According to r2SCAN meta-GGA, monoclinic As2 Fe1 Ni1 O8 in Pc has a calculated E_CBM − E_VBM over the mesh k-points only (may exceed the true Eg, taken as 0 if below 0.1 eV) of 1.36 eV.